Calculated properties

[r²SCAN] tetragonal Cu2ZnSi (space group I4/mmm), ISPIN = 1: volume = 12.4 Å³ per atom
[r²SCAN] Chevrel-phase HgMo6Se8: formation energy = -0.55 eV per atom
[HSEsol] trigonal Cs2CuSb (space group P3121): net magnetic moment = 0.00 μB per atom
[GGA-PBE] CsRhSb (space group P4/nmm): volume = 38.7 Å³ per atom
[r²SCAN] orthorhombic SrIn2Se4 (space group Cccm): net magnetic moment = 0.00 μB per atom
[HSE06] tetragonal Rb2CuCoBr6 (space group I4/mmm): computed band gap = 1.49 eV
[r²SCAN] triclinic NaLi4NbO5 (space group P-1): volume = 10.2 Å³ per atom
[PBE force theorem] Fe2P-type MnFeP, transition: Curie: Curie-Weiss temperature by the force theorem = 1092 K, magnon bandwidth by the force theorem = 506 meV, spin-wave stiffness by the force theorem = 336 meV Å²
[r2SCAN+rVV10] triclinic GaAsO3 (space group P-1): shear modulus = 17 GPa, Young's modulus = 41 GPa
[GGA-PBE] monoclinic CrMoO4 (space group C2/m): bulk modulus = 228 GPa
[r2SCAN+rVV10] monoclinic Hg3Ga4Se9 (space group C2): net magnetic moment = 0.00 μB per atom
[r2SCAN+U] tetragonal Mg4Co2GeO8 (space group I4/mmm): net magnetic moment = 0.00 μB per atom